Computed values

According to PET-OMAD-S (machine-learned potential), Ga5Al2As4Sb3 (R3m) has a lowest ω_opt(Γ) (< 0 if imaginary) of 29.92 1/cm.
According to LDA, Y2TeS (R3m) has a lowest ω_opt(Γ) (< 0 if imaginary) of 132.1 1/cm.
At the rVV10 level, C23H11F5O2S2 (P-1) (at a pressure of 2 GPa) shows a lowest ω_opt(Γ) (< 0 if imaginary) of 44.68 1/cm.
According to optB88-vdW, CSe2 (P42/mnm) (at 1.5 GPa) has a lowest ω_opt(Γ) (< 0 if imaginary) of 44.69 1/cm.
At the PBEsol level, CdS (P3m1) shows a lowest ω_opt(Γ) (< 0 if imaginary) of 22.38 1/cm.
At the CHGNet 0.3.0+D3(BJ) (machine-learned potential) level, C2H5N7O4 (P21/c) (remark: doubtful: it relaxed to a cell whose proportions differ from the given one's by over 8%) shows a lowest ω_opt(Γ) (< 0 if imaginary) of 20.98 1/cm.
At the MACE-MPA-0 (machine-learned potential) level, Pd5P (C2/m) shows a lowest ω_opt(Γ) (< 0 if imaginary) of 62.36 1/cm.
At the HSE06 level, Ni2AgSb (P4/mmm) shows a lowest ω_opt(Γ) (< 0 if imaginary) of 30.42 1/cm.
According to PET-MAD-S 1.6+D3(BJ) (machine-learned potential), C2H8AtN (C2/m) (remark: doubtful: it relaxed to a cell whose proportions differ from the given one's by over 8%) has a lowest ω_opt(Γ) (< 0 if imaginary) of 29.51 1/cm.
At the PBEsol level, PbSiO4 (F-43m) (at the lattice parameters of SnSiO4) shows a lowest ω_opt(Γ) (< 0 if imaginary) of -221.5 1/cm.
At the MACE-MPA-0 (machine-learned potential) level, Fe2Rh3Pt2Ni (Pmm2) shows a lowest ω_opt(Γ) (< 0 if imaginary) of 75.80 1/cm.
At the PET-OMat-S (machine-learned potential) level, PtCo3 (Imm2) shows a lowest ω_opt(Γ) (< 0 if imaginary) of 113.9 1/cm.
According to PBEsol, FeCo2Ni2 (R3m) has a lowest ω_opt(Γ) (< 0 if imaginary) of 75.33 1/cm.
According to AM05, Rb3RhH6 (Fm-3m) has a lowest ω_opt(Γ) (< 0 if imaginary) of 81.80 1/cm.
At the r²SCAN+D3(BJ) level, C10H4F3NO2S (P21/c) (at a pressure of 6 GPa) shows a lowest ω_opt(Γ) (< 0 if imaginary) of 29.32 1/cm.
According to PET-MAD-S 1.6 (machine-learned potential), La2Ag2Cu (C2/m) has a lowest ω_opt(Γ) (< 0 if imaginary) of 46.25 1/cm.
According to r²SCAN+D3(BJ), C14H14N4O6 (P-1) (+3% uniaxial deformation along [100], cell otherwise fixed) has a lowest ω_opt(Γ) (< 0 if imaginary) of 45.10 1/cm.
According to PBEsol, MgHg3SeTe3 (R3m) has a lowest ω_opt(Γ) (< 0 if imaginary) of 18.04 1/cm.
At the HSE06 level, TaCoNiAl5 (Pmm2) shows a lowest ω_opt(Γ) (< 0 if imaginary) of 118.8 1/cm.
According to PBEsol, ScZr8 (P6/mmm) has a lowest ω_opt(Γ) (< 0 if imaginary) of 87.62 1/cm.
According to EAM (force field), Au7Pt (I4/mmm) has a lowest ω_opt(Γ) (< 0 if imaginary) of 53.40 1/cm.
At the PBEsol level, CoPt2Cu (P4/mmm) shows a lowest ω_opt(Γ) (< 0 if imaginary) of 87.50 1/cm.
At the MACE-MPA-0+D3(BJ) (machine-learned potential) level, ScTiO3 (Pmn21) shows a lowest ω_opt(Γ) (< 0 if imaginary) of 96.02 1/cm.
According to EAM (force field), NiCo6Ag (P4/mmm) has a lowest ω_opt(Γ) (< 0 if imaginary) of 117.3 1/cm.
According to SevenNet-0 (machine-learned potential), Cd7BeSeTe7 (R3m) has a lowest ω_opt(Γ) (< 0 if imaginary) of 13.38 1/cm.
According to PBEsol, Ta3Co2Cu (P4/mmm) has a lowest ω_opt(Γ) (< 0 if imaginary) of 75.79 1/cm.
At the PBEsol level, Ti2V2C3N (R-3m) shows a lowest ω_opt(Γ) (< 0 if imaginary) of 170.0 1/cm.
According to MACE-MPA-0 (machine-learned potential), NiInGaTe4 (I-4) has a lowest ω_opt(Γ) (< 0 if imaginary) of 53.32 1/cm.
According to PET-MAD-S 1.6 (machine-learned potential), Mg2Hg2ZnSe5 (Imm2) has a lowest ω_opt(Γ) (< 0 if imaginary) of 22.03 1/cm.
At the SevenNet-l3i5 (machine-learned potential) level, BeCd5S6 (P3m1) shows a lowest ω_opt(Γ) (< 0 if imaginary) of 23.56 1/cm.
According to PBEsol, Al5Te6 (C2/m) has a lowest ω_opt(Γ) (< 0 if imaginary) of 63.05 1/cm.
According to SevenNet-l3i5 (machine-learned potential), BaSr3Au4Si4 (C2/m) has a lowest ω_opt(Γ) (< 0 if imaginary) of 43.28 1/cm.